{"formula": "MgZn2P2", "sg": "P-3m1, no. 164", "xc": "DFT-PBEsol", "incompressibility [GPa]": 80}
{"formula": "PtPd5Ag4", "sg": "P4/mmm, no. 123", "case": "point defect Li_Pd (site 1 of 3), substitution level 1/20", "xc": "DFT-r2SCAN", "remark": "doubtful: a missing or small moment may come from starting with too little spin, or none", "N(E) within ~0.4 eV of EF [states/eV per atom]": 0.709}
{"formula": "YPtP", "sg": "P-6m2", "case": "(11-20) surface, 6.1 Å film", "xc": "v2-sregTM", "work function φ [eV]": 4.07}
{"formula": "Mn5Si", "sg": "P-62m, no. 189", "case": "(10-10)-oriented surface, 14.7 Å thick film", "xc": "DFT-PBEsol", "remark": "doubtful", "N(E) within ~0.2 eV of EF [states/eV per atom]": 0.908, "spin polarisation of the electronic states near the Fermi level [%]": -7.08, "maximum local spin moment [Bohr magnetons]": 2.877}
{"formula": "Mg4CuGa", "sg": "I422", "case": "In substituting for Mg, 1 in 16", "xc": "rev-vdW-DF2", "N(E) within ~0.4 eV of EF [states/eV per atom]": 0.378}
{"formula": "Ti2TaVN2", "sg": "P4mm, no. 99", "xc": "DFT-PBEsol", "cell volume per atom [A^3/atom]": 11.6}
{"formula": "Rh2CoAl", "case": "film with its surfaces parallel to the (11-20) planes, slab thickness of about 8 Å", "xc": "WC", "total magnetic moment per atom [Bohr magnetons per atom]": 0.38}
{"formula": "Cu5Sn", "sg": "F-43m, no. 216", "case": "point defect V_Cu (q = 0) (16-fold site), supercell of 24 atoms, under copper-rich conditions", "xc": "DFT-r2SCAN", "formation energy [eV]": 0.42}
{"formula": "Mg9Si5", "sg": "P63/m", "case": "Zn substituting for Mg (4-fold site), 1 in 18", "xc": "DFT (LDA)", "remark": "doubtful: it includes the strain energy of another functional's geometry", "substitution energy E_sub [eV]": 0.31}
{"formula": "ordered Si0.5Ge0.5", "sg": "Pmm2, no. 25", "case": "point defect Co_Si (site 3 of 5), substitution level 1/16", "xc": "DFT (LDA)", "remark": "doubtful: it includes the strain energy of another functional's geometry", "substitution energy E_sub [eV]": 1.31}
{"formula": "Mg4Cd6Se3STe6", "sg": "C2", "xc": "DFT-r2SCAN", "calculated band gap [eV]": 1.64}
{"formula": "Gd2Ge2O7", "sg": "C2/m, no. 12", "case": "(110)-oriented surface, 11.1 Å thick film", "xc": "DFT-r2SCAN", "total magnetic moment per atom [Bohr magnetons per atom]": 1.27}